When a Zn atom (bonded to 4 O; 3.66 Å from the defect) at interstitial H (charge -1; as H on metal; nearest metals Zn at 1.6 Å, Zn at 1.7 Å, Zn at 2.9 Å, Zn at 3.2 Å and Zn at 3.2 Å) in amorphous In-Zn mixed oxide with a molar In-to-Zn ratio of 1:5 is calculated with HSE06 on r2SCAN geometries (remark: such values missed their lab check; a learned potential made the glass; usually not the lowest form at this charge; includes a lasting rearrangement of the glass), the zinc-67 quadrupolar coupling C_Q is 16.9 MHz.
When an interstitial nickel atom in rutile SnO2 (q = +2, S = 2/2, without phonon–carrier scattering, n_def = 1×10²⁰ cm⁻³) is calculated with HSE06 (partly with r2SCAN force constants) + T-matrix and Boltzmann transport (remark: the same calculation in r2SCAN missed its lab check on dopants that give free carriers; the defect's scattering is probably a little low; leaves out scattering by the defect's spin or reorientation), the defect contribution to the mean phonon scattering rate at 1.5 THz is 2.1 ns⁻¹, the defect contribution to the mean phonon scattering rate at 2 THz is 8.1 ns⁻¹, the defect contribution to the mean phonon scattering rate at 3 THz is 71 ns⁻¹, the defect contribution to the mean phonon scattering rate at 4 THz is 89 ns⁻¹, the defect contribution to the mean phonon scattering rate at 6 THz is 110 ns⁻¹ and the defect contribution to the mean phonon scattering rate at 8 THz is 110 ns⁻¹.
When an ordered monolayer of the thiol C18H38S (R-SH → RS* + ½ H2, R = octadecyl) on bare ZrN(100) (4.77 molecules per nm², 1 per cell) is calculated with BEEF-vdW on rev-vdW-DF2 geometries (remark: not checked against measurements), the energy change per molecule on reaction of the gas with the uncoated surface (negative if energy is released) is -2.85 eV and the bare-substrate work function is 2.72 eV.
We ran RPBE on a cluster of 3 Mg atoms on the clean β-Mo2N(001) surface (most stable configuration found, no reaction with the surface) (remark: the same calculation in r2SCAN+rVV10 missed its lab check) and found that its energy per atom to break the cluster up completely into isolated adatoms on the surface is 0.25 eV, its E_(N−1) + E_1 − E_N (adsorbed clusters and isolated adatom) is 0.45 eV, its formation energy per metal atom (reference: bulk metal) is -0.07 eV and its energy released per atom on forming the adsorbed cluster from free gas-phase atoms (positive if exothermic) is 1.41 eV.
When tungsten deposition via W(C6H6)2(g) + 6 H2(g) → W(s) + 6 C2H4(g) is calculated with r2SCAN+rVV10//rev-vdW-DF2 (remark: this method missed its lab check, putting depositions too far uphill), the E_elec(products) − E_elec(reactants) is -1.42 eV, the Gibbs free energy of reaction at 200 °C and 1 bar partial pressure of each gas is -1.11 eV, the Gibbs free energy of reaction at 300 °C and 1 bar partial pressure of each gas is -1.21 eV and the Gibbs free energy of reaction at 400 °C and 1 bar partial pressure of each gas is -1.30 eV.
When the aqueous AlCl2(H2O)-SbH2 + HCl reaction (Al–Sb cleavage, AlSb cluster model) (3 additional explicit water molecules, 1 M preassociated etchant, direct pathway without adduct formation) is calculated with PBE0-D3(BJ)/SMD//B3LYP-D4 (remark: this method missed its lab check; the change with temperature is unreliable; the metal has fewer neighbors than in many solids, so may react far more easily than its film; the metal may hold too few waters; ωB97M-V's barriers on metals are below measured ones), the base-10 logarithm of the per-bond Eyring rate in s⁻¹ at 80 °C and a pre-associated etchant concentration of 1 mol L⁻¹ is 4.1.
We ran DFT (r2SCAN) on a beryllium dopant on an indium site adjacent to an oxygen dopant on a phosphorus site in zinc-blende InP (charge 0, C3v symmetry, atom: the defect's Be, with 3 P as neighbours) and found that its on-site force constant along the stiffest axis (all other atoms fixed) is 8.77 eV/Å², its self-force constant along the middle principal axis with the rest of the lattice frozen is 8.77 eV/Å² and its on-site force constant along the softest direction (all other atoms fixed) is 3.29 eV/Å².
When an In atom (with a share of the trapped electrons; neighbours O at 2.09, 2.15, 2.29 and 2.33 Å; nearest metal In at 2.67 Å; 3.69 Å from the defect) at interstitial H (charge -1; as a hydroxyl; nearest metals Ga at 2.4 Å, Zn at 2.4 Å, In at 2.5 Å, In at 2.8 Å and Ga at 3.3 Å) in InGaZnO4 quenched into the amorphous state at 3 K ps⁻¹ is calculated with DFT (r2SCAN) (remark: such values missed their lab check, which had only other elements; a learned potential made the glass; it may ionize in a larger cell; metals trap two of the electrons, and in HSE06 such forms are almost never as stable as charge +1; includes a lasting rearrangement of the glass), the indium-115 quadrupolar coupling C_Q is 367 MHz and the electric-field-gradient (EFG) asymmetry η is 0.74.
When Cl on C's site next to Ga on Si's site in 4H-SiC [P63mc] (4H polytype, charge -1, spin 1/2, on the hexagonal site of C and the hexagonal site of Si, about C1 symmetry, nucleus: C with 4 Si at 1.87 to 1.90 Å, 4.38 Å from the atom with the most spin) is calculated with hybrid DFT (HSE06), the ¹³C hyperfine A-tensor eigenvalue closest to zero is 22.1 MHz, the ¹³C hyperfine tensor eigenvalue with the second-largest absolute value is 22.1 MHz, the principal ¹³C hyperfine coupling constant of largest magnitude is 26.2 MHz and the core spin-polarisation contribution to the ¹³C Fermi contact term is -0.89 MHz.
We ran DFT (r2SCAN) on an O atom (bonded to 2 Ga and 1 Zn at 1.81 to 1.95 Å) in amorphous indium gallium zinc oxide with an atomic ratio of In:Ga:Zn = 5:1:6 (sample 7, generated by quenching, no defect introduced) (remark: such values missed their lab check; a learned potential made the glass) and found that its oxygen-17 quadrupolar coupling C_Q is 5.42 MHz and its electric-field-gradient (EFG) asymmetry η is 0.73.
We ran r2SCAN on HSE06 geometries on C on O's site next to Ga on Zr's site in monoclinic ZrO2 [P21/c] (charge +2, spin 1/2, on the O site with 3 Zr at a mean 2.09 Å, about C1 symmetry, nucleus: Zr with 7 O at 2.05 to 2.30 Å, 3.47 Å from the atom with the most spin) (remark: the isotropic part is numerically unsure by about 3 MHz; the isotropic part lacks core polarization; in a test radical the isotropic part was over 25% off the all-electron value) and found that its isotropic ⁹¹Zr HFCC is -11.6 MHz.
We ran PBE0-D3(BJ)//ωB97X-D3(BJ) on the In(CH3)3···CH3CH2OH precursor complex on the gas-phase protolysis pathway to In(CH3CH2O)(CH3)2 + CH4 (multiplicity = 1) (remark: not checked against measurements) and found that its H(298 K) − ΣH(free reactants, 298 K) is -45.1 kJ/mol.
When the substitutional Ni-P pair (both on Cu sites) in Cu [Fm-3m] (108-site supercell, pair separation 2.29 Å, lattice-site separation 2.53 Å, 4 common host neighbors) is calculated with DFT (r2SCAN), the closest P-Cu contact is 2.49 angstrom and the distance of the phosphorus atom from its nominal lattice position is 0.14 angstrom.
When the band of the O-H stretch of hydrogen-bonded OH bonded to Si (the higher in wavenumber of 2 such; one mode per cell) at the reacting site after the step O-H* + Mo(NMe2)4 → O-Mo(NMe2)3* + HNMe2 on α-cristobalite SiO2(101) with a single-silanol density of 4.9 nm⁻² (1.6 nm² per periodic cell) is calculated with rev-vdW-DF2 (remark: the product may have lower forms), the ⟨d⟩ of the stretching bonds is 0.990 angstrom.
We ran HSE06 on r2SCAN geometries on a Ga atom (bonded to 5 O; 3.37 Å from the defect) at interstitial H (charge -1; as a hydroxyl; nearest metals Ga at 2.4 Å, Ga at 2.5 Å, Ga at 2.8 Å, Ga at 3.0 Å and Ga at 3.0 Å) in Ga2O3 with an amorphous structure (remark: such values missed their lab check; a learned potential made the glass; metals trap two of the electrons; includes a lasting rearrangement of the glass; the sign means little, as η is near 1) and found that its nuclear quadrupole coupling constant C_Q of ⁷¹Ga is -19.6 MHz.
When a C atom (in C2H5; bonded to 3 H and C) of reacted ZnEt2 (split into C2H6OZn (with OH from the slab, on O) and C2H5 (on Ge)) on Ge(100)-(2×1):H,OH with one of each on every dimer and all OH along the same edge of the row (coverage = 0.78/nm2) is calculated with PBEsol ΔSCF on r2SCAN+rVV10 geometries (remark: its lab check passed, but had no case like this; other products may be lower), the BE(C 1s) relative to E_vac of the surface prior to adsorption (single-line experimental calibration) is 289.15 eV.